Computed values

Crystal & Space group & System & Functional & γ$_{surf}$ [J m⁻²] \\
\hline
BaC$_{2}$(10-1) surface & C2/c, #15 & C termination above Ba & r2SCAN meta-GGA & 0.3 \\
MgZrZn$_{3}$(010) surface & Cmcm, #63 & Mg termination above Zn & r2SCAN meta-GGA & 0.8 \\